## free-standing (001) slab of polar orthorhombic (Pca21) HfO2 with 6 cation layers, polar axis: c, cell area: 26 Å², H2O uptake: 2 per face per cell, face labels: as-cut polarization
LDA on r²SCAN+rVV10 geometries results
remark: not checked against measurements; the film left that phase as it relaxed, and what it became depends on the search; sensitive to the arrangement of H
vacuum level at the polarization's positive face minus that at its negative face: 0.01 eV

## α-quartz SiO2(0001) with 9.7 geminal silanols per nm², C atom (bonded to 3 H and Al; one of 2 alike) of intact adsorbed AlMe2Cl, coverage 0.70 per nm²
PBEsol ΔSCF on r²SCAN+rVV10 geometries results
remark: not checked against measurements
core-level C 1s binding-energy shift (relative to C bonded to 3 H and Al in gaseous AlMe2Cl): -1.39 eV

## gas-phase reaction ZnI2 → ZnI + I
ωB97M-V//PBE0-D3(BJ) results
bond dissociation enthalpy at 298 K: 298.9 kJ/mol
Gibbs energy of reaction at 298 K and 1 bar: 258 kJ/mol
Gibbs energy of reaction at 500 K and 1 bar: 229 kJ/mol
Gibbs energy of reaction at 700 K and 1 bar: 200 kJ/mol

## gaseous GeH2(CF3), name: dihydrido(trifluoromethyl)germanium
ωB97M-V//ωB97X-D3(BJ) results
change in the cation's energy on relaxing from the neutral's geometry: -0.96 eV
change in the anion's energy on relaxing from the neutral's geometry: -0.73 eV

## aqueous cleavage of the Si-H bond of Si(AsH2)(SiH3)(OH)-H (a cluster model of silicon with arsenic) by F⁻, 3 extra explicit H2O, [etchant] = 1 M, associative pathway
LC-ωPBE-D3(BJ)/SMD//B3LYP-D4 results
remark: this method missed its lab check; the change with temperature is unreliable
log10 of the Eyring rate per bond in s⁻¹ (80 °C, 1 mol/L of etchant): -3.1

## a Si dangling bond (backed by three O) with added F near the interface of SiO2 on Si0.75Ge0.25(110) strained to Si, 4.3 Å into the amorphous SiO2 from interface 2
DFT (r2SCAN) results
remark: one site in one model; the site was built around H, so may be tight; a lower structure may be missing; not checked against measurements
binding energy (positive if bound) relative to a free F atom (charge 0 before and after): 7.04 eV
binding energy (positive if bound) relative to a free F atom (Fermi level at the VBM of Si0.75Ge0.25): 6.75 eV
binding energy (positive if bound) relative to a free F atom (Fermi level at mid-gap of Si0.75Ge0.25): 7.02 eV
binding energy (positive if bound) relative to a free F atom (Fermi level at the CBM of Si0.75Ge0.25): 7.04 eV

## bare C54-TiSi2(001), reaction [C5H7O2]* + Ru(tmm)(CO)3 → [C5H7O2]Ru(tmm)(CO)2* + CO (Ru(tmm)(CO)3 = tricarbonyl(trimethylenemethane)ruthenium) at a full inhibitor layer of acetylacetone (enol) (bound by Hacac → C5H7O2* + H*; 2.6 per nm²), less one molecule per cell,, 1.57 nm² cell
rev-vdW-DF2//r²SCAN+rVV10 results
remark: not checked against measurements; the slab has a lower form
reaction energy (from the separated reactants to the adsorbed products): -0.63 eV

## the reaction Al(C2H5)F2* → Al(C2H5)F* + F* on Al/Co-terminated CoAl(110)
optB88-vdW//rev-vdW-DF2 results
remark: this method puts whole depositions too far uphill
reaction energy (each species adsorbed separately): 0.59 eV

## the gas-phase dissociative electron attachment e⁻ + SnH2Me2 → SnH2Me + CH3⁻
ωB97M-V//ωB97X-D3(BJ) results
remark: not checked against measurements
thermochemical threshold energy at 0 K: 2.90 eV

## o-ZrO2 (Pca2₁, polar), stress-free, single domain, axis 1 the long one and 3 along the polarization as counted from fluorite
hybrid DFT (HSE06) results
remark: not checked against measurements
elastic constant C11: 355 GPa
elastic constant C22: 405 GPa
elastic constant C33: 398 GPa
elastic constant C23: 131 GPa
elastic constant C13: 101 GPa
elastic constant C12: 136 GPa

## bare Mo(110), H2 adsorbed on a full inhibitor layer of methanethiol (bound by MeSH → CH3S* + ½ H2; 7.8 per nm²), 1.54 nm² cell
RPBE//r²SCAN+rVV10 results
remark: r2SCAN+rVV10 missed its lab check on layers' densities and losses
molecular adsorption energy (negative if bound): 0.02 eV

## indium gallium oxide (amorphous, 1 In per 5 Ga), O atom (bonded to 3 Ga; 3.24 Å from the defect) at an O vacancy (charge +2; the missing O was bonded to 3 Ga; nearest metals Ga at 2.0 Å, Ga at 2.1 Å, Ga at 2.5 Å, In at 3.0 Å and Ga at 3.3 Å)
DFT (r2SCAN) results
remark: such values missed their lab check; a learned potential made the glass
quadrupole coupling C_Q of ¹⁷O: 6.20 MHz
field-gradient asymmetry η: 0.26

## 4H-silicon carbide, titanium–vacancy complex (TiSi–VC), on a hexagonal C lattice site and a quasi-cubic Si lattice site, total spin moment 1 μB in the -1 charge state and 0 μB in the -2 charge state
DD-r²SCAN + one-dimensional multiphonon theory with HSE06 coupling results
remark: depends on where the coupling is taken; such values missed their lab check badly, and real capture can be far faster
direct multiphonon capture cross-section at 300 K (electron capture at charge -1): 2.6e-19 cm²

## gaseous Sn(allyl)2, name: bis(allyl)tin
B2GP-PLYP-D3(BJ)//ωB97X-D3(BJ) results
remark: not checked against measurements
vertical ionization energy: 7.65 eV
adiabatic ionization energy (the cation is rearranged): 7.14 eV
adiabatic electron affinity (the anion is rearranged): 0.70 eV
anion vertical detachment energy (the anion is rearranged): 1.17 eV

## zinc-blende SiGe, boron–hydrogen complex (B_Ge–H_i), ordered alloy, ground-state structure in each charge state
hybrid DFT (HSE06) results
remark: not checked against measurements
lowest principal value of the elastic dipole (positive if it expands the crystal) (charge 0): -7.5 eV
middle principal value of the elastic dipole (positive if it expands the crystal) (charge 0): -7.5 eV
highest principal value of the elastic dipole (positive if it expands the crystal) (charge 0): -1.2 eV

## NbC (niobium monocarbide) [Fm-3m, #225], hydrogen interstitial defect (H_i), p(H2) = 1 bar, compound formation neglected
DFT (r2SCAN) results
remark: not checked against measurements; the defect's cell may have distorted, which slightly raises its energy
log10 of the solubility in H atoms per host atom (100 °C): -29.9
log10 of the solubility in H atoms per host atom (400 °C): -17.9
log10 of the solubility in H atoms per host atom (800 °C): -12.4

## dissociative attachment of a free electron to Si2H5 (gas phase, products SiH3SiH⁻ and H)
PBE0-D3(BJ)//ωB97X-D3(BJ) results
remark: not checked against measurements
thermochemical threshold energy at 0 K: 1.34 eV

## polar orthorhombic (Pca21) Hf0.5Zr0.5O2 with Al on 3.12% of the cation sites and Ta on 3.12% of the cation sites, stress-free, one quasi-random Hf15Zr15AlTaO64 cell, uniform polarization reversal with oxygen crossing the cation planes, through Pbcm
DFT (LDA) results
remark: not checked against measurements
switching barrier: 143.5 meV per formula unit
energy of the reversed state relative to the start, with the dopants left in place: -1.0 meV per formula unit
spontaneous polarization (half the charge switched along c): 69.4 μC/cm²

## amorphous In-Ga-Zn-O (In:Ga:Zn = 3:1:2), Zn atom (bonded to 4 O at 1.93 to 2.07 Å), quenched structure 3, no defects
DFT (r2SCAN) results
remark: such values missed their lab check; a learned potential made the glass
quadrupole coupling C_Q of ⁶⁷Zn: -21.0 MHz
field-gradient asymmetry η: 0.82

## process e⁻ + TiF2(OH) → TiF2⁻ + OH (DEA, gas phase)
PBE0-D3(BJ)//ωB97X-D3(BJ) results
remark: not checked against measurements
thermochemical threshold energy at 0 K: 4.21 eV

## SiHI3 adsorbed on NiSi(111) exposing both Ni and Si atoms
r²SCAN+rVV10//rev-vdW-DF2 results
remark: the same calculation in rev-vdW-DF2 missed its lab check on binding energies
harmonic free energy of adsorption at 10 Pa (200 °C): 0.48 eV
harmonic free energy of adsorption at 10 Pa (300 °C): 0.75 eV
harmonic free energy of adsorption at 10 Pa (400 °C): 1.00 eV

## bare Pt(111), one impact of a neutral 6.8 eV Xe atom, incident at 30° from the normal, on a line that passes 0.85 Å from Pt at the top and 1.93 Å from Pt at the top, slab at 0 K, at the moment of the greatest force on the projectile
RPBE on r²SCAN geometries results
remark: not checked against measurements; one trajectory, not a mean
potential energy (relative to the slab at rest and the projectile far away): 4.84 eV

## free pair of neutral rubidium and hafnium atoms, different orbitals for different spins, lowest state found
scalar-relativistic MP2 results
remark: unlike r2SCAN's
net number of unpaired spins (1.3 Å apart): 1

## aqueous conversion of [NbO(O2)2(H2O)2]⁻ (roughly pentagonal bipyramidal, singlet, ligand bound by 4 O) to [Nb(O2)2(OH)2(H2O)]⁻ (pentagonal bipyramidal, singlet, ligand bound by 4 O), balanced by liquid water; ligand, in any protonation state: peroxide
r²SCAN-D4/SMD//B3LYP-D4 with no outer waters results
remark: not checked against measurements
standard Gibbs energy change at 25 °C: -13.5 kJ/mol